Simulation summary

Within r2SCAN, MgNbN2 [I4_1/amd] is found to have an elastic stiffness constant C11 of 556 GPa, an elastic stiffness constant C12 of 144 GPa, an elastic stiffness constant C13 of 108 GPa, an elastic stiffness constant C33 of 435 GPa, an elastic stiffness constant C44 of 160 GPa and an elastic stiffness constant C66 of 202 GPa.
Within r2SCAN+U, Mn3Cr3Nb2O16 [P1] is found to have an elastic stiffness constant C24 of -1.0 GPa, an elastic stiffness constant C25 of -2.7 GPa, an elastic stiffness constant C26 of 3.0 GPa, an elastic stiffness constant C34 of -0.2 GPa, an elastic stiffness constant C35 of 3.1 GPa and an elastic stiffness constant C36 of 3.2 GPa.
Within r2SCAN+rVV10, Cs3SmP2S8 [P2_1/c] is found to have an elastic stiffness constant C46 of -2.0 GPa.
Within r2SCAN+rVV10, Ba3Sb [Pnma] is found to have an elastic stiffness constant C44 of 8.8 GPa, an elastic stiffness constant C55 of 13.3 GPa and an elastic stiffness constant C66 of 13.7 GPa.
Within r2SCAN+rVV10, CoPd2Se6 [C2/m] (remark: elastically unstable) is found to have an elastic stiffness constant C44 of 32.2 GPa, an elastic stiffness constant C55 of 10.7 GPa, an elastic stiffness constant C66 of -7.6 GPa, an elastic stiffness constant C15 of -0.8 GPa, an elastic stiffness constant C25 of -18.2 GPa and an elastic stiffness constant C35 of -11.6 GPa.
RuP3O9 [C2/c] was studied in r2SCAN, where its elastic stiffness constant C44 equals 38.9 GPa, its elastic stiffness constant C55 equals 61.3 GPa, its elastic stiffness constant C66 equals 55.3 GPa, its elastic stiffness constant C15 equals -12.2 GPa, its elastic stiffness constant C25 equals 18.3 GPa and its elastic stiffness constant C35 equals 12.1 GPa.
Fe2Pd5Pt2 [C2/m] was studied in r2SCAN, where its elastic stiffness constant C11 equals 276 GPa, its elastic stiffness constant C12 equals 191 GPa, its elastic stiffness constant C13 equals 130 GPa, its elastic stiffness constant C22 equals 254 GPa, its elastic stiffness constant C23 equals 168 GPa and its elastic stiffness constant C33 equals 288 GPa.
C9H10N2S [P-1] was studied in r2SCAN+rVV10, where its elastic stiffness constant C11 equals 25.1 GPa, its elastic stiffness constant C12 equals 9.3 GPa, its elastic stiffness constant C13 equals 7.6 GPa, its elastic stiffness constant C22 equals 17.9 GPa, its elastic stiffness constant C23 equals 7.0 GPa and its elastic stiffness constant C33 equals 35.8 GPa.